When an O atom (neighbours Ga at 1.83 Å (which has 4 O), Ga at 1.84 Å (4 O), In at 2.25 Å (6 O); 2.84 Å from the defect) at interstitial H (charge -1; as H on metal; nearest metals In at 1.7 Å, Zn at 2.5 Å, Ga at 2.7 Å, Ga at 2.7 Å and Ga at 3.6 Å) in InGaZnO4 (amorphous, quench rate = 3 K/ps) is calculated with r²SCAN (remark: such values missed their lab check; a learned potential made the glass; usually not the lowest form at this charge; includes a lasting rearrangement of the glass), the electric quadrupole coupling constant C_Q of the O-17 nucleus is 5.05 MHz and the quadrupole asymmetry parameter η is 0.48.